Crystal; Symmetry; Functional; Remark; Energy of formation [eV/atom]
SrCaTiFeO6; No. 216; PBEsol; doubtful: it includes the strain energy of another functional's geometry; -2.60
Cs2Mg2SbBi; No. 99; PET-OMat-S (machine-learned potential); -; -0.53
PtLiAu2; No. 10; PBEsol; -; -0.26
ordered InGa0.5Al0.5O3; No. 146; vdW-DF-cx; doubtful: it includes the strain energy of another functional's geometry; -2.21